| Formula | Space group | System | Theory | Result |
|---|---|---|---|---|
| rhombohedral BiSbSTe2 | R3m, no. 160 | +2% biaxial strain in the (0001) plane, other dimensions held | PBE+D3(BJ) | mean NN distance 2.952 Å; distance from bismuth to the closest atom in its first coordination shell 3.049 Å; longest Bi–neighbour distance in the first coordination sphere 3.298 Å |
| orthorhombic ZrAu4 | Pnma, no. 62 | +1.12% shear strain between [100] and [010] | PBE | mean NN distance 2.872 Å; distance from gold to the closest atom in its first coordination shell 2.837 Å; longest Au–neighbour distance in the first coordination sphere 3.040 Å |
| hexagonal LuNi5 | P6/mmm, no. 191 | +2.25% shear strain between [0001] and [11-20] | PBE | mean NN distance 2.469 Å; distance from nickel to the closest atom in its first coordination shell 2.400 Å; longest Ni–neighbour distance in the first coordination sphere 2.445 Å |
| Sn2ZnO3 | - | sheet, +2% biaxial strain in its plane | PBE | mean NN distance 2.127 Å; geometric thickness (center to center of the outermost atoms) 2.820 Å; distance from zinc to the closest atom in its first coordination shell 1.985 Å; longest Zn–neighbour distance in the first coordination sphere 2.062 Å |